First-principles data

## tetragonal HfZr₂Zn₂ (space group P4/mbm)
r2SCAN meta-GGA results
unscreened Drude plasma frequency ħω_p: 3.57 eV
minimum unscreened ħω_p over polarizations: 2.62 eV
lowest plasmon energy: 16.30 eV
plasmonic figure of merit −ε′/ε″ at 633 nm: 0.17
absorptance averaged over the solar spectrum in the opaque limit: 44 %
visible transmittance T_vis at a film thickness of 10 nm: 43 %

## Mg2CuAg (space group P4/mmm)
r2SCAN meta-GGA results
unscreened Drude plasma frequency ħω_p: 8.35 eV
minimum unscreened ħω_p over polarizations: 8.23 eV
lowest plasmon energy: 9.52 eV
plasmonic figure of merit −ε′/ε″ at 633 nm: 0.62
absorptance averaged over the solar spectrum in the opaque limit: 18 %
visible transmittance T_vis at a film thickness of 10 nm: 20 %

## orthorhombic ScTi₅Fe₆ (space group Immm)
r2SCAN meta-GGA results
unscreened Drude plasma frequency ħω_p: 4.05 eV
minimum unscreened ħω_p over polarizations: 3.82 eV
lowest plasmon energy: 10.22 eV
absorptance averaged over the solar spectrum in the opaque limit: 45 %
visible transmittance T_vis at a film thickness of 10 nm: 11 %
width of the energy range where the principal components of Re ε differ in sign: 0.00 eV

## tetragonal SrPt₂Zn₉ (space group I4₁/amd)
r2SCAN meta-GGA results
unscreened Drude plasma frequency ħω_p: 3.62 eV
minimum unscreened ħω_p over polarizations: 3.54 eV
lowest plasmon energy: 12.18 eV
plasmonic figure of merit −ε′/ε″ at 633 nm: 0.59
absorptance averaged over the solar spectrum in the opaque limit: 31 %
visible transmittance T_vis at a film thickness of 10 nm: 26 %

## monoclinic Y₃Ag₄Al₂ (space group C2/m)
r2SCAN meta-GGA results
unscreened Drude plasma frequency ħω_p: 3.81 eV
minimum unscreened ħω_p over polarizations: 3.25 eV
lowest plasmon energy: 12.07 eV
plasmonic figure of merit −ε′/ε″ at 633 nm: 0.79
absorptance averaged over the solar spectrum in the opaque limit: 37 %
visible transmittance T_vis at a film thickness of 10 nm: 44 %

## monoclinic Pd₈Sb₂As (space group C2/m)
r2SCAN meta-GGA results
unscreened Drude plasma frequency ħω_p: 4.22 eV
minimum unscreened ħω_p over polarizations: 3.07 eV
plasmonic figure of merit −ε′/ε″ at 633 nm: 0.24
absorptance averaged over the solar spectrum in the opaque limit: 41 %
visible transmittance T_vis at a film thickness of 10 nm: 31 %
width of the energy range where the principal components of Re ε differ in sign: 0.00 eV

## hexagonal ordered Ti₃In₀.₅Al₀.₅ (space group P6̄m2)
r2SCAN meta-GGA results
unscreened Drude plasma frequency ħω_p: 1.72 eV
minimum unscreened ħω_p over polarizations: 1.61 eV
lowest plasmon energy: 15.65 eV
absorptance averaged over the solar spectrum in the opaque limit: 42 %
visible transmittance T_vis at a film thickness of 10 nm: 22 %
width of the energy range where the principal components of Re ε differ in sign: 0.00 eV

## rhombohedral ZrNb₇ (space group R3̄m)
r2SCAN meta-GGA results
unscreened Drude plasma frequency ħω_p: 7.03 eV
minimum unscreened ħω_p over polarizations: 6.96 eV
lowest plasmon energy: 10.40 eV
plasmonic figure of merit −ε′/ε″ at 633 nm: 0.29
absorptance averaged over the solar spectrum in the opaque limit: 30 %
visible transmittance T_vis at a film thickness of 10 nm: 26 %